DFT results

Formula, Case, Functional, Remark, Bader charge of H [e]
V_OH defect (one H inside an O vacancy) in a-In-Ga-Mg-O with In:Ga:Mg = 1:1:1, "charge 0, with H bonded to Ga at 1.71 Å, Mg at 1.87 Å, In at 2.41 Å, and 2.28 Å from the nearest O", DFT-r2SCAN, a learned potential made the glass, -0.60